DFT results

compound	space group	method	remark	top optical phonon [cm-1]
triclinic Br1 Cu1 Ga1 I3	P1, #1	r2SCAN+rVV10	without LO-TO splitting	239
monoclinic B1 N2 Na3	P2$_{1}$/c, #14	r2SCAN	without LO-TO splitting	1681
monoclinic P1 Se3 Te1	P2$_{1}$/c, #14	r2SCAN+rVV10	without LO-TO splitting	495
tetragonal Ca2 Cr1 Nb1 O6	I4/m, #87	r2SCAN+U	has imaginary modes; without LO-TO splitting	840
RbNaO	P4/nmm	r2SCAN	without LO-TO splitting	308
triclinic O9 P2 Ti2	P$\bar{1}$, #2	r2SCAN	without LO-TO splitting	1204
HoPtSb	F-43m	r2SCAN	without LO-TO splitting	151
monoclinic Mn1 O3 Si1	P2$_{1}$/c, #14	r2SCAN+U	without LO-TO splitting	1102